First-principles data

Q: What does r²SCAN with semicore states give for an O atom (bonded to 2 In and 1 Zn at 1.95 to 2.12 Å) in amorphous phase of In-Ga-Zn-O with 2:1:3 cation stoichiometry (pristine structure from quench run 3) (remark: such values missed their lab check; a learned potential made the glass)?
A: The ¹⁷O NMR quadrupolar coupling parameter C_Q is 4.78 MHz.

Q: What does r²SCAN on HSE06 geometries give for a hydrogen–tantalum defect pair (H_i–Ta_Hf) in baddeleyite-type hafnia (charge -1, spin 1/2, about C1 symmetry, nucleus: H with 1 Ta at 1.79 Å and 1 Hf at 2.18 Å, part of the defect, 1.79 Å from the atom with the most spin)?
A: The isotropic ¹H HFCC a_iso is -25.7 MHz, the ¹H anisotropic hyperfine constant b (A∥ = a + 2b) is 7.06 MHz and the Voronoi atomic spin population ρ is 0.002 electrons.

Task: estimate the ωB97M-V//ωB97X-D3(BJ) result for the gas-phase dissociative electron attachment e⁻ + Fe(chd)(CO)3 → Fe(CO)3⁻ + chd (chd: 1,3-cyclohexadiene) (remark: not checked against measurements; the double hybrid and the other functionals disagree; a ground state's spin is unsure).
Answer: thermochemical threshold Eth(0 K) 1.00 eV

Task: estimate the rev-vdW-DF2//r²SCAN+rVV10 result for the reaction O-H* + O-SiH2(NEt2)* → (O)2SiH2* + HNEt2 (later ligand exchange; following O-H* + SiH2(NEt2)2 → O-SiH2(NEt2)* + HNEt2; the grafted Si is bonded to one O of the surface) on 2×1-reconstructed silicon (100) surface with each dimer capped by one OH and one H, every OH at the same end along the row (simulation cell of area 1.18 nm²) (remark: not checked against measurements; may be largely strain).
Answer: energy of reaction including desorption of the gaseous product 0.25 eV, energy of reaction to the adsorbed products, without desorption -0.11 eV and ΔE for desorption of the volatile product 0.36 eV

Q: What does r²SCAN with half a core hole give for an O atom (neighbours Zn at 1.99 Å (which has 4 O), In at 2.16 Å (6 O), Ga at 2.18 Å (5 O), In at 2.23 Å (6 O)) in amorphous phase of In-Ga-Zn-O with 1:2:1 cation stoichiometry (defect-free quenched configuration #5, spectral broadening 1 eV, measured ZnO peak used as the energy calibration standard) (remark: not checked against measurements; a learned potential made the glass)?
A: The oxygen K-edge photoabsorption cross section at peak 1 of 3 is 1.12 Mb, the peak absorption cross section at the oxygen K edge (2nd peak out of 3) is 0.93 Mb and the O K-edge NEXAFS cross section at the 3rd of 3 maxima is 0.96 Mb.

Q: What does transition-state theory on r²SCAN+rVV10 give for one Ar atom in amorphous phase of HfAl2O5 (at one cell's bottleneck, in a ring of 4 Al, 1 Hf and 5 O atoms, centred 1.89 Å from the nearest atom of the undisturbed glass, closest contact Ar to Al 2.35 Å) (remark: not checked against measurements; a learned potential made the glass; bonds of the glass change; one of the path's saddles is unconfirmed, so the barrier may be too low; uncertain by an order of magnitude or more; a real film may be far more permeable)?
A: The log10 P at 25 °C for that cell (dilute-gas permeability P in mol/(m·s·Pa)) is -97.9, the log10 P at 200 °C for that cell (dilute-gas permeability P in mol/(m·s·Pa)) is -67.1 and the log10 P at 400 °C for that cell (dilute-gas permeability P in mol/(m·s·Pa)) is -51.4.

Task: estimate the r²SCAN+rVV10 on rescaled r²SCAN geometries result for N trapped at a vacancy of B in HfB2 (P6/mmm) (remark: not checked against measurements).
Answer: base-10 logarithm of the number of vacancies per host atom needed to bind half of the nitrogen atoms at 100 °C -40.4, base-10 logarithm of the number of vacancies per host atom needed to bind half of the nitrogen atoms at 400 °C -22.7 and base-10 logarithm of the number of vacancies per host atom needed to bind half of the nitrogen atoms at 800 °C -14.5

Q: What does r²SCAN on HSE06 geometries give for a silicon–magnesium defect pair (Si_Al–Mg_Al) in α-aluminum oxide (R-3c, #167) (charge -1, spin 1/2, about C1 symmetry, nucleus: O with 3 Al at 1.79 to 1.92 Å, 2.35 Å from the atom with the most spin) (remark: this charge is never the stable one; in a test radical the isotropic part was over 25% off the all-electron value)?
A: The a_iso(¹⁷O) is -115 MHz and the ¹⁷O anisotropic hfi parameter (A∥ − a)/2 is -13.3 MHz.

Q: What does r²SCAN+rVV10 give for the reaction O-H* + Zn(acac)2 → O-Zn(acac)* + Hacac (first ligand exchange) on OH-covered wurtzite ZnO(0001) with 5.6 bridging OH groups per nm² (surface supercell of 1.08 nm²) (remark: a bond of the adsorbed molecule has already changed; the polar slab has an unscreened field)?
A: The zero-point energy correction to the adsorption energy before reaction is 0.05 eV.

Task: estimate the harmonic transition-state theory on optB88-vdW//rev-vdW-DF2 result for the reaction Sc(CH3C(O)CHC(CH2)O)* → Sc* + CH3C(O)CHC(CH2)O* on Sc/Si-terminated ScSi(010) (axes c < a < b) (remark: the same calculation in rev-vdW-DF2 missed its lab check on barriers; the saddle has no imaginary mode on a rigid slab).
Answer: log10 k_fwd (s⁻¹) at 200 °C -6.7, log10 k_fwd (s⁻¹) at 300 °C -3.1, log10 k_fwd (s⁻¹) at 400 °C -0.6 and log10 of the reverse rate constant in s⁻¹ at 300 °C, per site at unit coverages 9.5

Task: estimate the r2SCAN meta-GGA result for N on Se's site next to a vacancy of Se in zinc-blende ZnSe (F-43m) (charge -1, Cs symmetry) (remark: the structure may be metastable in r2SCAN).
Answer: average N–Zn bond length (4 bonds of the defect N, 64-site supercell, single k-point) 1.966 Å and total spin magnetic moment 0 μB

Q: What does PBE0-D3(BJ)//ωB97X-D3(BJ) give for the encounter complex in the gas-phase protolytic reaction of TaCl4F with HF yielding TaCl3F2 and HCl (S = 0) (remark: not checked against measurements)?
A: The ΔH_298 with respect to the isolated reactants is -24.2 kJ mol⁻¹.

Q: What does PBE0-D3(BJ)/SMD//B3LYP-D4 give for Si–O bond cleavage in the low-k organosilicate cluster model Si(CH3)(OH)2–OSi(OH)3 by HF2⁻ with NH4⁺ in aqueous solution (with 3 extra water molecules treated explicitly, 1 mol L⁻¹ preassembled etchant, via an associative pathway) (remark: this method missed its lab check; in ωB97M-V/SMD it lies below a neighboring minimum, so is no barrier from that side)?
A: The ΔG‡ of TS4 (Si–O bond scission) measured from the separated reactants at 25 °C is 49.4 kJ mol⁻¹.

Task: estimate the CCSD(T)//ωB97X-D3(BJ) result for gaseous Sc(NCO)3 (name: tris(isocyanato)scandium) (remark: not checked against measurements).
Answer: first vertical ionization energy 10.87 eV, adiabatic ionisation energy 10.52 eV, vertical EA 1.54 eV, adiabatic electron affinity Eea 1.86 eV and vertical electron detachment energy of the anion 2.29 eV

Q: What does CCSD(T) with measured sublimation enthalpies give for the reaction Ir(C2H4)2(acac)(g) + 9/2 CH3OH(g) → Ir(s) + Hacac(g) + 9/2 HCHO(g) + 4 CH4(g) (Hacac: acetylacetone (enol), acac: acetylacetonate)?
A: The ΔrH(298 K) is -0.13 eV.

Task: estimate the r²SCAN ΔSCF on r²SCAN+rVV10 geometries result for a surface C atom (bonded to H and 3 Si; level with the adsorbate-free surface's top heavy atom) beside reacted EtOH (split into C2H5O (on Si) and H (on C)) on adsorbate-free 4H-SiC(11-20) surface (adsorbate coverage of 0.93 per nm²) (remark: other products may be lower).
Answer: C 1s BE (vs. E_vac of the adsorbate-free surface, one-point calibration to experiment) 288.81 eV, EB(C 1s) − EB(substrate C 1s) 1.00 eV, C 1s initial-state shift vs. the substrate line 0.75 eV and C 1s core-level shift from the substrate line (final-state part only) 0.25 eV

Task: estimate the HISS result for N on O's site in anatase TiO2 (I41/amd) (net spin 1 μB at charge +4 and 2 μB at charge +3, in a metastable form at charge +4) (remark: it has rearranged away from the named sites; one charge is never the lowest (negative U); the host also self-traps holes; such values missed their lab check).
Answer: vertical photoluminescence energy for hole capture at charge +3 0.16 eV

Task: estimate the LAK ΔSCF on r²SCAN geometries result for a metal with a share of the trapped electrons at an O vacancy (charge 0) in amorphous phase of In-Ga-Zn-O with 1:4:1 cation stoichiometry (remark: not checked against measurements; a learned potential made the glass; some sites may ionize in a larger cell; some sites include a lasting rearrangement of the glass).
Answer: mean In 3d core-level binding-energy shift over 10 In sites (relative to the In mean in the defect-free film) -0.28 eV, In 3d BE shift vs. the defect-free film's In mean (lowest of 10 In sites) -1.15 eV, XPS binding-energy shift of In 3d from the indium average in the defect-free film (highest value among 10 sites where the probed atom is In) 0.14 eV and 1σ scatter in ΔEB(In 3d) over 10 sites where the atom is In 0.39 eV

Task: estimate the HSE06 hybrid DFT result for a technetium atom occupying a zirconium lattice site in monoclinic zirconium dioxide (P21/c, #14) (charge -3, spin 1, about C1 symmetry, nucleus: O with 1 Tc at 1.98 Å and 2 Zr at 1.99 to 2.11 Å, 1.98 Å from the atom with the most spin) (remark: this charge is never the stable one; the ground state is unsure).
Answer: a_iso(¹⁷O) -2.44 MHz, ¹⁷O anisotropic hfi parameter (A∥ − a)/2 3.31 MHz, ¹⁷O NQCC -1.48 MHz, nuclear quadrupole coupling asymmetry η 0.71, Voronoi atomic spin population ρ 0.103 electrons and s-orbital spin population in the atom's PAW sphere 0.001 electrons

Q: What does r²SCAN molecular dynamics give for one impact of a neutral 50 eV Ar atom on hydroxylated α-cristobalite SiO2(101) surface (4.9 ≡Si–OH per nm²) with HCl added at 4.9 per nm² (incidence along the normal, b = 1.42 Å to Cl at height 2.3 Å above the top and b = 0.07 Å to H at height 0.8 Å above the top, aimed 0.1 Å from the highest Si atom, slab at 0 K) (remark: one trajectory, not a mean)?
A: The largest depth attained by Ar along the inward normal from the uppermost host atom (negative above it) is 0.09 Å, the smallest projectile–Cl internuclear distance during the collision is 1.80 Å, the smallest projectile–H internuclear distance during the collision is 1.50 Å, the smallest projectile–O internuclear distance during the collision is 1.60 Å, the smallest projectile–Si internuclear distance during the collision is 2.59 Å and the peak recoil kinetic energy of any single Si atom in the slab is 10.36 eV.

Task: estimate the r²SCAN molecular dynamics result for the recoil ejection of Ge from the surface of bare Ge(111), with adatoms and rest atoms (2×2) (0 K, 1.66 nm² cell, outermost Ge kicked outward along the normal, 4 Ge-Ge bonds to the surface) (remark: not checked against measurements).
Answer: estimated final outward KE of ejected Ge following a recoil of 5.939 eV 0.41 eV and estimated final outward KE of ejected Ge following a recoil of 7.18 eV 1.90 eV

Q: What does HSE06 on r²SCAN geometries give for a Zn atom (bonded to 4 O; 3.63 Å from the defect) at an O vacancy (charge 0; the missing O was bonded to 3 Ga; nearest metals Ga at 1.6 Å, Ga at 1.7 Å, Zn at 3.4 Å, Zn at 3.4 Å and Ga at 3.5 Å) in Ga-Zn-O in the amorphous phase (Ga:Zn at. ratio 2:1) (remark: such values missed their lab check; a learned potential made the glass; includes a lasting rearrangement of the glass)?
A: The C_Q (e²qQ/h) of ⁶⁷Zn is 19.2 MHz.

Q: What does HSE06 hybrid DFT give for an As dangling bond (backed by one As, one Ga and one In) with added S near the interface of Al2O3 on As-terminated In0.5Ga0.5As(001) (0.9 Å into the In0.5Ga0.5As from interface 1, the upper As-terminated (001) face of In0.5Ga0.5As against Al2O3) (remark: one site in one model; the passivant also bonds to other atoms)?
A: The total spin moment in charge state +1 is 0.00 μB, the nearest-neighbor distance of the S atom, to As, charge state +1 is 2.263 Å and the IAO charge of the S atom, charge state +1 is -0.23 e.

Q: What does ωB97M-V/SMD//B3LYP-D4 with no outer waters give for [VO(C6H4O2)(H2O)3](aq) (distorted octahedral, doublet, ligand bound by 2 phenolic O; ligand, in any protonation state: catecholate)?
A: The orbital energy of the HOMO is -7.632 eV, the LUMO energy level (E_LUMO, potentially a diffuse state) is 0.572 eV, the gas-to-solution transfer energy (continuum solvent model) is -184.2 kJ mol⁻¹ and the electric dipole moment is 14.42 D.